First-principles data

compound; space group; system; functional; remark; substitution energy [eV]
Mg2ZnO3; P-3m1; N substituting for O (next to 3 Mg and 3 Zn), under +3% of biaxial strain in the (0001) plane ({111} on the underlying cubic axes), 1 in 12; PBEsol; -; 5.0
Cd₄S₂TeSe; Pmm2, #25; antimony incorporated on the selenium sublattice, 1 in 4; r2SCAN; -; 2.3
Pb3Se2Te; C2/m; Na substituting for Pb (site 2 of 2), 1 in 15; AM05; doubtful: it includes the strain energy of another functional's geometry; -0.6
SbSeI; Pnma; As substituting for Se, 1 in 8; LDA; doubtful: it includes the strain energy of another functional's geometry; 1.4
D019 Ti3Ga; P63/mmc; W substituting for Ti, 1 in 18; r2SCAN; -; 0.5
Li2NbBiO6; R3; Mo substituting for Bi, 1 in 4; PBE; doubtful: it includes the strain energy of another functional's geometry; -5.5
Ga3PAsSb; P3m1; Te substituting for Sb, 1 in 4; WC; doubtful: it includes the strain energy of another functional's geometry; 0.0
ThCr2Si2-type BaZn₂P₂; -; arsenic incorporated on the phosphorus sublattice, 1 in 10; PBEsol; -; 0.1